Computed values

Crystal & Space group & System & Method & Result \\
\hline
Al2Li3(0001) surface & R-3m & 18.8 Å film & PET-OMat-S (machine-learned potential) & surface energy 1.80 J/m² \\
La3Ca4Sr & Im-3m & - & DFT (PBE) & bulk modulus 24 GPa \\